Computed values

Na₂InGaSe₄ in I-4 / GGA-PBEsol / lowest zone-centre optic mode frequency (negative when imaginary) 47.85 1/cm
Ba2MgInZn2Ga4 in C222, -1.5% biaxial strain in the (001) plane, other dimensions held / r2SCAN meta-GGA / lowest zone-centre optic mode frequency (negative when imaginary) 57.56 1/cm
NbWIr₆ in P-6m2 / GGA-PBEsol / lowest zone-centre optic mode frequency (negative when imaginary) 110.7 1/cm / phonon-limited in-plane resistivity ρab at 300 K 14.89 μΩ·cm / phonon resistivity ρph parallel to c at T = 300 K 11.01 μΩ·cm / EPC constant λ 0.293 / electronic MFP λe (T = 300 K) 11.93 nm
lanthanum zinc titanate in R-3 / r2SCAN meta-GGA / lowest zone-centre optic mode frequency (negative when imaginary) -30.35 1/cm / average electronic part of the relative permittivity 5.177 / static refractive index n(0) averaged over directions 2.275 / birefringence Δn (ne − no) -0.076
Y₄CuZn in P4/mmm, on the lattice of Y4AgZn / r2SCAN meta-GGA / lowest zone-centre optic mode frequency (negative when imaginary) 53.46 1/cm
ZrPd2Zn in I4/mmm / GGA-PBEsol / lowest zone-centre optic mode frequency (negative when imaginary) 129.6 1/cm
Ni3Si in Pm-3m, +1% uniaxial strain along [110] / r2SCAN meta-GGA / lowest zone-centre optic mode frequency (negative when imaginary) 205.9 1/cm
BaCaCu₂Zn₂ in P-3m1, on the lattice of BaCaAg2Zn2 / PET-MAD-S 1.6 (machine-learned potential) / lowest zone-centre optic mode frequency (negative when imaginary) 40.72 1/cm
Ge₂TiNbO₆ in R3 / r2SCAN+rVV10 / lowest zone-centre optic mode frequency (negative when imaginary) 72.33 1/cm
titanium orthosilicate in Cmmm / rigid-ion Morse (force field) / lowest zone-centre optic mode frequency (negative when imaginary) 37.98 1/cm
Cd₃ZnS₃Se in P3m1 / r2SCAN meta-GGA / lowest zone-centre optic mode frequency (negative when imaginary) 29.74 1/cm
Zr₃C₂N in P-3m1 / GGA-PBEsol / lowest zone-centre optic mode frequency (negative when imaginary) 143.7 1/cm
Sc₂AlN₃ in I4/mmm, at 4.5 GPa / HSE06 hybrid DFT / lowest zone-centre optic mode frequency (negative when imaginary) 116.9 1/cm
CaSb₂HfO₆ in R3, on the lattice of CaSb2TiO6 / GGA-PBEsol / lowest zone-centre optic mode frequency (negative when imaginary) 92.12 1/cm / average electronic part of the relative permittivity 5.088 / static refractive index n(0) averaged over directions 2.256 / birefringence Δn (ne − no) -0.087
V₁₀AgAu in C2/m / r2SCAN meta-GGA / lowest zone-centre optic mode frequency (negative when imaginary) 57.37 1/cm
Zn3InAlS6 in R3m / r2SCAN+D3(BJ) / lowest zone-centre optic mode frequency (negative when imaginary) 33.54 1/cm